First-principles data

According to G0W0@ωB97X-D3(BJ)//ωB97X-D3(BJ), gaseous CHF2CH2 (name: 2,2-difluoroethyl radical) (remark: not checked against measurements) has a binding energy of occupied level 7 counted down from the HOMO, degenerate levels counted once of 17.9 eV, a binding energy of occupied level 8 counted down from the HOMO, degenerate levels counted once of 18.7 eV, a binding energy of occupied level 9 counted down from the HOMO, degenerate levels counted once of 19.2 eV, a binding energy of occupied level 10 counted down from the HOMO, degenerate levels counted once of 21.5 eV, a binding energy of occupied level 11 counted down from the HOMO, degenerate levels counted once of 22.0 eV and a binding energy of occupied level 12 counted down from the HOMO, degenerate levels counted once of 24.9 eV. At the r2SCAN on HSE06 geometries level, a Co-for-Al substitution in corundum (alumina) (charge -2, spin 1, about C3 symmetry, nucleus: Co with 6 O at 2.04 to 2.18 Å, part of the defect and with the most spin) (remark: not checked against measurements) shows a C_Q(⁵⁹Co) of 9.02 MHz. According to LAK on r2SCAN geometries, a Ga atom (bonded to 4 O; 3.59 Å from the defect) at an O vacancy (charge 0; the missing O was bonded to 2 Ga and 1 Zn; nearest metals Ga at 1.6 Å, Zn at 1.7 Å, Ga at 2.8 Å, Zn at 3.0 Å and Ga at 3.2 Å) in amorphous GaZnO_x (Ga/Zn = 1/1) (remark: such values missed their lab check; a learned potential made the glass) has a ⁷¹Ga quadrupolar coupling constant C_Q of -14.5 MHz. According to r2SCAN+rVV10, the reaction Sr(OCH3)2* → Sr vacancy + Sr(OCH3)2(g) at a top Sr atom (originally bonded to 7 F) on SrF2(111) facet (cell area 1.29 nm²) (remark: not checked against measurements) has a desorption energy (E_des) of the etch product of 6.44 eV. According to r2SCAN ΔSCF on r2SCAN+rVV10 geometries, a surface Ti atom (bonded to 5 N, and to Si of the adsorbate; level with the adsorbate-free surface's top heavy atom) beside reacted SiMe2Cl2 (split into C2H6ClSi (on Ti) and Cl (on Ti)) on clean TiN(100) (surface concentration Γ = 0.86 nm⁻²) (remark: its lab check passed, but had no case like this; its calibration, in a metal, may not carry over; other products may be lower) has a Ti 2p3/2 core-level binding energy relative to E_F (calibrated against one experimental peak) of 454.79 eV. According to rev-vdW-DF2, 6-layer MoS2 with AbA BcB CaC AbA BcB AbA stacking (anion positions in capital letters, lowest atomic plane first) (remark: not checked against measurements; this method probably binds layers somewhat too strongly) has an interlayer binding energy per interface of 22.67 meV/Å². According to r2SCAN, an Ag atom inserted into amorphous SiOCN containing 11% H (q = +1, cell-to-cell mean) (remark: not checked against measurements; the glass is a bond-switching model) has a ΔE‡ for 10 Å migration from the lowest-energy site of 0.91 eV. At the r2SCAN molecular dynamics level, the recoil ejection of HfS from the surface of reconstructed m-HfO2(001) (initially bare) with 2.8 O→S substitutions per nm² (HfS (bridging ligands included) kicked normal to and out of the surface, 4 Hf-O, 1 Hf-S and 1 S-Hf bonds to the surface, Hf lying 1.16 Å below the top atom, 1.06 nm² lateral cell, 0 K) (remark: not checked against measurements) shows an estimated residual outward kinetic energy of HfOS after escape, for a recoil energy of 18.43 eV of 0.93 eV and an estimated residual outward kinetic energy of HfOS after escape, for a recoil energy of 27.59 eV of 10.64 eV. According to G0W0@ωB97X-D3(BJ)//ωB97X-D3(BJ), gaseous Ta(NtBu)F (name: (tert-butylimido)fluorotantalum) (remark: not checked against measurements; spin-contaminated) has a binding energy of occupied level 7 counted down from the HOMO, degenerate levels counted once of 14.9 eV, a binding energy of occupied level 8 counted down from the HOMO, degenerate levels counted once of 15.0 eV, a binding energy of occupied level 9 counted down from the HOMO, degenerate levels counted once of 15.3 eV, a binding energy of occupied level 10 counted down from the HOMO, degenerate levels counted once of 15.3 eV, a binding energy of occupied level 11 counted down from the HOMO, degenerate levels counted once of 15.6 eV and a binding energy of occupied level 12 counted down from the HOMO, degenerate levels counted once of 15.9 eV. According to HSE06 ΔSCF on r2SCAN+rVV10 geometries, a C atom (in C12H29N3Ta; bonded to 3 H and C; one of 7 alike) of the adsorbed product of the step O-H* + Ta(NtBu)(NEt2)3 → O-Ta(NtBu)(NEt2)2* + HNEt2 on hydroxylated monoclinic ZrO2 (-111) facet with 4.5 μ-OH groups per nm² (surface concentration Γ = 0.75 nm⁻²) (remark: its lab check passed, but had no case like this; the product may have lower forms) has a BE(C 1s) relative to E_vac of the surface prior to adsorption (single-line experimental calibration) of 289.29 eV. According to r2SCAN+rVV10, the etch step (*NH)Si(CH3)3 + HF(g) → *NH2 + SiF(CH3)3(g) (HF breaking the last Si-N back bond) on α-cristobalite SiO2(101) with 4.9 single silanols per nm² (1.63 nm² cell) (remark: the saddle covers only a later part of the step) has a difference in outward supercell dipole between the transition state and the starting surface (TS minus surface) of -0.15 e Å. At the LDA level, layered hexagonal (held flat) AlN with Ca on 16.7% of the cation sites and Ge on 16.7% of the cation sites (stress-free, one quasi-random Al32Ca8Ge8N48 cell) (remark: not checked against measurements) shows an energy relative to the wurtzite phase of 245.9 meV per formula unit. At the HSE06 level, a complex of a P-for-Si substitution and an O monovacancy in zircon-type ZrSiO4 (charge 0, spin 1/2, about Cs symmetry, nucleus: P with 3 O at 1.60 to 1.63 Å, part of the defect, 3.08 Å from the atom with the most spin) shows a spin-up minus spin-down electron count in the atom's Voronoi cell of 0.101 electrons, a s-orbital spin population in the atom's PAW sphere of 0.041 electrons, a PAW-sphere p spin population of the atom of 0.013 electrons and an integrated d spin density inside the atomic PAW sphere of 0.009 electrons. At the r2SCAN+rVV10 on rescaled PBEsol geometries level, the (100) surface of tungsten (W) [Im-3m] (reconstruction not included) (remark: not checked against measurements) shows a surface energy per unit area of 4.7 J/m^2. In the lab, W (Im-3m) shows a mean surface energy of 2.9 J/m². At the r2SCAN ΔSCF level, an O atom (of a hydroxyl; neighbours Ga at 1.85 Å (which has 4 O), Zn at 2.11 Å (5 O); H at 0.980 Å; 0.98 Å from the defect) at interstitial H (charge -1; as a hydroxyl; nearest metals Ga at 2.3 Å, Zn at 2.5 Å, Zn at 2.8 Å, Ga at 2.9 Å and In at 2.9 Å) in amorphous mixed oxide of indium, gallium and zinc in the atomic proportions 2:3:1 (remark: a learned potential made the glass; it may ionize in a larger cell; metals trap two of the electrons, and in HSE06 such forms are almost never as stable as charge +1; without the cell's charged background, about 0.2 eV higher per unit of positive charge) shows an O 1s binding energy relative to the average for oxygen in the defect-free film of 1.21 eV. According to r2SCAN+rVV10, the reaction Si-Si + HBr → Si-Br + H-Si of one molecule with one Si-Si bond in hydrogenated a-Si containing 10 atomic percent hydrogen (represented by H12Si108) (one 2.29 Å bond taken as representative, with the attacked Si bonded to 1 H and 3 Si and the leaving Si bonded to 4 Si at angles of 103°, 113° and 123° to the bond) (remark: not checked against measurements; a learned potential made the glass; some cells of the glass have a lower form) has a ΔE(free molecule + empty glass → pre-reaction complex) of 1.15 eV. According to PBE0-D3(BJ) on r2SCAN+rVV10 geometries, one He atom in SiOₓ glass (x = 1.5, simulated as Si44O66) (at one cell's bottleneck, in a ring of 7 Si and 6 O atoms, centred 2.16 Å from the nearest atom of the undisturbed glass, closest contact He to O 2.34 Å) (remark: not checked against measurements; the glass is a bond-switching model) has a permeation barrier (highest point on the lowest-barrier path through the glass, relative to the free gas) of 0.33 eV and an overall diffusion barrier along the optimal minimum-energy path (MEP) through the glass, referenced to the lowest-energy site of 0.38 eV. At the binary-encounter-Bethe (BEB) theory on Hartree-Fock orbitals with an ωB97M-V threshold level, gaseous SbF2 (name: antimony difluoride) (remark: this method missed its lab check) shows a peak electron-impact total ionization cross section (TICS) of 5.52 Å². At the HSE06 on r2SCAN geometries level, the P-4m2 phase of InAlP2 with cadmium substituted for 6.25% of its aluminum atoms (6.8×10²⁰ dopants per cm³) (ordered alloy supercell, periodic charge-neutral doping, pristine r2SCAN lattice constants, SOC not included) (remark: not checked against measurements) shows a change in VBM energy due to doping, with the host atom cores as reference of 0.106 eV, a VBM spectral weight of 94 %, a cadmium character of the valence band edge of 1.8 %, a change in CBM energy due to doping, with the host atom cores as reference of 0.065 eV, a conduction-band-edge spectral weight after doping of 97 % and a Cd-projected weight of the conduction-band edge of 1.0 %. At the r2SCAN level, Lu-doped polar orthorhombic ZrO2 (Pca2₁) with Lu on 6.25% of cation sites and charge-compensating vacancies on 1.56% of O sites (-2% biaxially strained (001) film, disorder represented by a single Zr30Lu2O63 SQS, concerted polarization flip via Pbcm as the oxygens pass between cations from one side of their plane to the other) (remark: not checked against measurements) shows a ferroelectric switching energy barrier of 132.4 meV per formula unit, an E_reversed − E_initial (dopants fixed in place) of 1.6 meV per formula unit and a c-axis spontaneous polarization, half the polarization change on switching of 66.0 μC/cm². According to r2SCAN+rVV10, initially bare 4H-SiC(11-20) after adsorption of 3.7 Cl per nm² (cell area 1.07 nm²) has a mean Bader charge before modification of surface Si bonded to 1 Cl of the added atoms of 2.76 e, a mean atoms-in-molecules (AIM) Bader charge after the modification for surface Si having 1 added Cl in its coordination shell of 2.96 e, a mean Si–C back-bond length before modification, for back bonds that stay intact, surface Si bonded to 1 of the added Cl of 1.796 Å and a mean d(Si–C) of intact back bonds, post-modification, surface Si with 1 added Cl of 1.849 Å. According to HSE06 on r2SCAN geometries, an O atom (bonded to 3 Ga and 1 Zn; 3.51 Å from the defect) at interstitial H (charge -1; as a hydroxyl; nearest metals Ga at 2.5 Å, Ga at 2.5 Å, Ga at 2.8 Å, In at 2.8 Å and In at 3.0 Å) in amorphous In-Ga-Zn oxide (In:Ga:Zn = 1:2:1) (remark: such values missed their lab check; a learned potential made the glass; it may ionize in a larger cell; metals trap two of the electrons, and in HSE06 such forms are almost never as stable as charge +1; includes a lasting rearrangement of the glass) has a NQCC C_Q for ¹⁷O of -2.35 MHz. According to PBEsol on r2SCAN geometries, a Ca-for-Si substitution in niobium disilicide (NbSi2) [P6_222] (remark: not checked against measurements) has a heat of solution of calcium (references: bulk Ca and bulk Si) of 3.47 eV. At the DD-r2SCAN level, W on In's site next to a vacancy of Ga in InGaZnO4 [P2/m] (with its cations ordered, on the In site with 6 O neighbours at a mean 2.19 Å, net spin 2 μB at charge +2 and 1 μB at charge +1) (remark: such values missed their lab check) shows a full width at half maximum of the emission band at 0 K for electron capture at charge +2 of 0.50 eV. At the RPBE//rev-vdW-DF2 level, WOCl4 adsorbed on Si-terminated tetragonal WSi2(112) precovered with 14.5 Si per nm² (1.24 nm² cell) (remark: the same calculation in rev-vdW-DF2 missed its lab check on clean surfaces; the surface itself rearranges; the layer rearranges into a lower form than its reference; an adsorbed state may be short-lived; the search may have missed a lower arrangement of the layer; the clean surface was searched harder than the layer) shows an adsorption energy relative to that on the clean surface (positive = destabilized) of 0.63 eV. At the rev-vdW-DF2 level, SiH3N(CH3)2 adsorbed on the Cl-precovered (8.5 nm⁻²), Co/Si-terminated CoSi(100) surface (A = 1.17 nm²) (remark: the surface itself rearranges) shows a net atoms-in-molecules (AIM) charge of the adsorbate of 0.11 e, a ΔΦ (after minus before adsorption) of -0.36 eV and a highest harmonic vibrational frequency of the adsorbate of 3013 1/cm. At the r2SCAN level, Mg_Co at the Si-terminated CoSi2(111)/N-terminated WC-type TaN(0001) coincidence interface (1 solute per 0.86 nm², 7:12 surface unit cell match, twist angle 10.9°, TaN strain -2.2% and -2.2%) (remark: not checked against measurements; an idealized interface, with no sites tried inside the TaN; may depend strongly on the coverage; a lower structure may exist; the clean interface may be only metastable; the solute relaxes over 1 Å off that site) shows a segregation energy from its most stable form, off the lattice sites beside an empty Co site, in bulk CoSi2 (negative if bound) (most stable site) of -3.53 eV. According to PBEsol ΔSCF on HSE06 geometries, an added Cl atom (bonded to 1 Zn at 2.36 Å and 1 Al at 2.49 Å with an angle of 141°; 0.5 Å into the amorphous InGaZnO4 from the interface) at an O vacancy with added 2 Cl (charge +2; 1.2 Å into the amorphous InGaZnO4 from the interface) in a stack of amorphous Al2O3 film on amorphous InGaZnO4 (remark: atoms' shifts narrowly missed their lab check; one small model of the interface; includes a wider rearrangement of the stack) has a Cl 2p3/2 core level to amorphous InGaZnO4 VBM energy separation (calibrated to one measured peak) of 197.52 eV. At the HSE06 on r2SCAN+rVV10 geometries level, Li-Ga co-doped h-BN-like ZnO (16.7% Li, 16.7% Ga of cation sites), constrained to be planar (stress-free, Zn32Li8Ga8O48 SQS supercell, one configuration) (remark: not checked against measurements) shows a VBM relative to wurtzite, aligned at the anions of 0.13 eV and an E_CBM − E_CBM(wurtzite), aligned at the anions of 0.08 eV. According to r2SCAN+rVV10, the ligand transfer F* + SnCl2 → Cl* + SnFCl, which hands Cl to a top Zn atom (originally bonded to 4 F and 1 O) on fluorinated hexagonal wurtzite (P6_3mc) ZnO(10-10) with 11.9 F/nm² (cell area 1.34 nm²) (remark: this method missed its lab check on barriers; a higher saddle may lie on the way; a lower path may exist; a more strongly bound state lies off this path; no saddle was found; the surface is metastable, as it has a lower form) has an overall barrier height with desorption, max(E_j − E_i) for state j after state i of 1.60 eV. According to RPBE on rescaled PBEsol geometries, adsorbed O* on the (110) facet of nickel monoaluminide (NiAl) [Pm-3m] (unreconstructed vicinal (5 4 -1) surface, step along [1-11], 10.5 Å terraces, one O per 9.9 Å of step, O at mid-terrace bonded to 2 terrace Al and 1 terrace Ni) (remark: not checked against measurements) has an energy relative to the most stable terrace site of 0.03 eV. At the ωB97M-V//ωB97X-D3(BJ) level, the gas-phase addition W((CH3)3CN)2(N(CH3)2)2 + H2O → W((CH3)3CNH)((CH3)3CN)(N(CH3)2)2(OH) (remark: not checked against measurements) shows a 298 K reaction enthalpy of -47.6 kJ mol⁻¹, a reaction Gibbs free energy (T = 100 °C, p = 1 bar) of 16.4 kJ mol⁻¹, a reaction Gibbs free energy (T = 200 °C, p = 1 bar) of 32.9 kJ mol⁻¹, a reaction Gibbs free energy (T = 300 °C, p = 1 bar) of 49.0 kJ mol⁻¹ and a reaction Gibbs free energy (T = 400 °C, p = 1 bar) of 64.9 kJ mol⁻¹.